First-principles data

Cd<sub>3</sub>ZnS<sub>3</sub>Te (P3m1) was studied in Stillinger-Weber (force field) (remark: without LO-TO splitting), where its highest zone-center phonon equals 439 cm-1.
HgZn4Te5 (I-4m2) was studied in PET-MAD-S 1.6+D3(BJ) (machine-learned potential) (remark: without LO-TO splitting), where its highest zone-center phonon equals 200 cm-1.